HSE06 on r2SCAN geometries gives a Zn atom (bonded to 5 O; 3.86 Å from the defect) at an O vacancy (charge +2; the missing O was bonded to 2 In and 1 Zn; nearest metals Zn at 2.0 Å, In at 2.0 Å, In at 2.6 Å, Ga at 3.1 Å and Ga at 3.2 Å) in amorphous InGaZnO4 generated with a cooling rate of 270 K/ps (remark: such values missed their lab check; a learned potential made the glass) a ⁶⁷Zn quadrupolar coupling constant C_Q of 31.0 MHz.